Computed values

NdAsO3 [No. 11] by r2SCAN+rVV10 → V/N 13.4 Å3/atom
LiNi2As [No. 225] by DFT-r2SCAN → V/N 11.2 Å3/atom
Ge2SiSe3 [No. 11] by r2SCAN+rVV10 → V/N 25.7 Å3/atom
Ni7GeO12 [No. 1] by r2SCAN+U → V/N 9.2 Å3/atom
MgHf3S6 [C2/m] by r2SCAN+rVV10 → V/N 19.9 Å3/atom
Al3O3(PO4) [R3m] by DFT-r2SCAN → V/N 10.1 Å3/atom
Li2HfTiIr2GeSi [R3m] by DFT-r2SCAN → V/N 14.2 Å3/atom
Na2ZnSn5 [No. 9] by DFT-r2SCAN → V/N 28.3 Å3/atom